Simulation summary

We ran r²SCAN on monoclinic Zn₂AsPO₇ (Cm) (remark: has imaginary modes) and found that its high-frequency dielectric constant ε∞ is 3.23, its refractive index n is 1.80, its double refraction is 0.033, its normal-incidence reflectance below the band gap is 0.081, its electronic polarizability αe is 12.8 Å³ per formula unit and its highest polar longitudinal optical phonon frequency is 1193 cm^-1. We ran r2SCAN+U on trigonal ZnCoTeO₆ (P3̄1c) and found that its rms displacement of O along c at 298 K is 0.077 angstrom and its rms displacement of O perpendicular to c at 298 K is 0.072 angstrom. When monoclinic Ga₂Si₂O₇ (P2₁/c) is calculated with r²SCAN, the average on-site harmonic force constant for gallium is 320 N/m, the average on-site harmonic force constant for silicon is 745 N/m and the average on-site harmonic force constant for oxygen is 346 N/m. When Li4Al3Ge3O12Cl (P-43n) is calculated with HSE, the high-frequency dielectric constant ε∞ is 2.44, the refractive index n is 1.56, the double refraction is 0.000, the normal-incidence reflectance below the band gap is 0.048 and the electronic polarizability αe is 24.6 Å³ per formula unit. We ran r2SCAN+rVV10 and r2SCAN on monoclinic ScSbS₃ (P2₁/m) and found that its position of the strongest Raman peak is 249 cm^-1, its % of total integrated Raman intensity in the dominant peak is 18, its absolute Raman scattering efficiency of the strongest line is 3800 ×10⁻⁹ per cm per sr, its total Raman scattering efficiency is 22000 ×10⁻⁹ per cm per sr and its average high-frequency dielectric constant ε∞ is 8.15. We ran r2SCAN with spin–orbit coupling on Ba2MgAsP (Cmc21) and found that its S (undoped, 600 K) is -434 uV/K and its S (undoped, 900 K) is -374 uV/K. We ran r2SCAN+rVV10 on orthorhombic AlBS₃ (Cmc2₁) (at T = 300 K) and found that its heat-carrier mean free path (median) is 80 nm, its median velocity of the phonons responsible for heat conduction is 4.2 km/s and its median phonon lifetime (heat-carrying modes) is 16 ps. When orthorhombic Na₂Cu(OH)₄ (Pna2₁) is calculated with r²SCAN, the Na-projected mean phonon frequency is 196 cm^-1, the Cu-projected mean phonon frequency is 201 cm^-1, the O-projected mean phonon frequency is 365 cm^-1 and the H-projected mean phonon frequency is 1666 cm^-1.